DFT-PBE predicts that rhombohedral aluminum oxide in R3m (biaxially strained by -3% in the (0001) plane) has a wavenumber of the lowest-lying optical phonon at the Brillouin zone centre (negative if imaginary) of 166.7 cm⁻¹.
DFT-PBEsol gives tetragonal ordered Rb<sub>0.5</sub>K<sub>0.5</sub>NbO<sub>3</sub> in P4/mmm (-1.6% [001] uniaxial strain) a strain-induced change in total energy of 4.152 meV/atom and a uniaxial stress (tension positive) of -6.590 GPa.
optB88-vdW predicts that tetragonal dihafnium nitride in P4<sub>2</sub>/mnm (external pressure of 16 GPa) has a N(E) within ~0.2 eV of E<sub>F</sub> of 0.423 states/eV per atom.
DFT-PBE gives orthorhombic sodium zinc fluoride in Pnma (biaxially strained by +3% in the (001) plane) (remark: doubtful) a directionally averaged hole effective mass (harmonic mean) of 1.635 m_e.
DFT-PBE gives pyrochlore TaAgO3 in Fd-3m (remark: doubtful: it includes the strain energy of another functional's geometry) a formation energy from the elements of -2.00 eV/atom.
DFT (r2SCAN) gives tetragonal La<sub>2</sub>AgInSb<sub>4</sub> in P-4m2 (external pressure of 6 GPa) a N(E) within ~0.2 eV of E<sub>F</sub> of 0.438 states/eV per atom.
PET-OMAD-S (machine-learned potential) predicts that GaYN2 in P3m1 has a wavenumber of the lowest-lying optical phonon at the Brillouin zone centre (negative if imaginary) of 117.3 cm⁻¹.
DFT-PBE gives Pd3NiGe2Si2 in Pm (-0.75% uniaxial strain along [100]) a d<sub>max</sub> from Ni to its first coordination shell of 2.480 Å and an average Poisson strain of 0.264 %.
HSE06@PBE gives anti-Ruddlesden-Popper Ca4Sb2O in I4/mmm (+1.6% biaxial strain in the (001) plane, other dimensions held) a calculated smallest direct gap of 2.064 eV.
MACE-MPA-0 (machine-learned potential) predicts that Mg2CdZn2Se5 in Imm2 has a volume per atom of 26.3 Å³/atom.
DFT-PBE predicts that AlGaZnO4 in R3m has a calculated smallest direct gap of 1.833 eV.
GFN1-xTB (tight binding) gives monoclinic ordered Al<sub>0.25</sub>Ga<sub>0.75</sub>N in Cm ([001], [010] shear strain component = +4.5%) a strain-induced change in total energy of 4.387 meV/atom and a τ of 2.435 GPa.
rev-vdW-DF2 gives monoclinic ordered GeS<sub>0.25</sub>Se<sub>0.75</sub> in Pm (-2.4% biaxial (001) strain at constant perpendicular cell length) a mean nearest-neighbor separation of 2.529 Å, a shortest center-to-vertex distance in the S coordination polyhedron of 2.441 Å and a d<sub>max</sub> from S to its first coordination shell of 2.481 Å.
GW (G₀W₀@PBE) gives trigonal ordered W<sub>0.5</sub>Mo<sub>0.5</sub>SeTe in P3m1 (biaxially strained by -1% in the (0001) plane) a calculated smallest direct gap of 1.619 eV.
DFT (LDA) predicts that orthorhombic Nb<sub>2</sub>MnSi<sub>6</sub> in C222 (+3% biaxial (001) strain at constant perpendicular cell length) has a net magnetic moment μ of 0.10 μB per atom.
DFT-PBEsol gives monoclinic AlNbP<sub>2</sub>Cl<sub>2</sub> in P2/m (remark: doubtful) a N(E) within ~0.2 eV of E<sub>F</sub> of 0.538 states/eV per atom.